r²SCAN predicts that Hf2AlN in R-3m has a density of 10.59 g/cm³, a mean distance to the nearest neighbour of 2.410 Å, a lattice constant a of 3.168 Å, a lattice constant c of 21.54 Å and a mean distance from the Al site to its 12 nearest neighbours of 3.059 Å.

HSE gives Ag3InAl2Se6 in I-42d a density of 5.168 g/cm³, a mean distance to the nearest neighbour of 2.484 Å, a lattice constant a of 6.053 Å and a lattice constant c of 33.90 Å.

HSE predicts that Cs₄MgAs₂ in R3̄m has a density of 3.396 g/cm³, a mean distance to the nearest neighbour of 3.177 Å, a lattice constant a of 6.402 Å, a lattice constant c of 29.17 Å and a mean distance from the Mg site to its 2 nearest neighbours of 2.460 Å.

HSE gives CaMgSn₂P₄ in I4̄ a density of 3.293 g/cm³, a mean distance to the nearest neighbour of 2.553 Å, a lattice constant a of 6.190 Å, a lattice constant c of 11.21 Å and a mean distance from the Sn site to its 4 nearest neighbours of 2.514 Å.

Measurements on Ga2GeO5 (Pnnm) find a density of 4.98 g/cm³. r²SCAN predicts that Ga₂GeO₅ in C2/c has a density of 5.418 g/cm³, a mean distance to the nearest neighbour of 1.784 Å, a lattice constant a of 12.99 Å, a lattice constant b of 6.566 Å, a lattice constant c of 9.631 Å and a β of the conventional cell of 119.4 °.

r²SCAN predicts that GeSnO4 in C2 (at 2.5 GPa) has a density of 4.863 g/cm³, a mean distance to the nearest neighbour of 1.794 Å, a shortest distance from O to its first shell of neighbours of 1.708 Å, a longest distance from O to its first shell of neighbours of 2.083 Å and a change in volume of -23.34 %.

r²SCAN+rVV10 gives WOBrCl₃ in P1 a density of 4.474 g/cm³, a mean distance to the nearest neighbour of 2.141 Å, a lattice constant a of 6.331 Å, a lattice constant b of 6.442 Å, a lattice constant c of 7.753 Å and a mean distance from the W site to its first shell of neighbours of 1.753 Å.

GGA-PBEsol gives ThBi in Imma a density of 12.44 g/cm³, a mean distance to the nearest neighbour of 3.308 Å, a lattice constant a of 6.872 Å, a lattice constant b of 10.36 Å and a lattice constant c of 6.616 Å.